{"formula": "amorphous SiOCN network in which 11% of the atoms are hydrogen (simulation cell Si40O40N18C10H14)", "case": "reaction Si-N + H2O → Si-OH + H-N of one molecule with one Si-N bond, at the bond with the most stable TS found", "xc": "rev-vdW-DF2 on r2SCAN+rVV10 geometries", "remark": "barely checked against measurements; the glass is a bond-switching model; probably about 0.2 eV too low, to judge by coupled cluster on molecules; the attacked bond doesn't fully break", "transition-state energy above the molecule's lowest state beside the bond [eV]": 0.79}
{"formula": "H/Ge(111)", "case": "reaction Si3H8(g) + H* → Si2H5* + SiH4(g) (exchange with a surface group; the molecule's Si atom gives one of its own H atoms to the leaving group, and takes the surface's) at a surface Ge atom, 1.25 nm² supercell", "xc": "ωB97M-V//r2SCAN+rVV10 with a CCSD(T) cluster correction", "remark": "not checked against measurements", "activation energy from the adsorbed state [eV]": 1.78, "E_TS − E(separated reactants) [eV]": 1.38, "reverse reaction barrier relative to the adsorbed product state [eV]": 2.20, "overall energy barrier including desorption (largest rise from any state to a later one) [eV]": 1.78}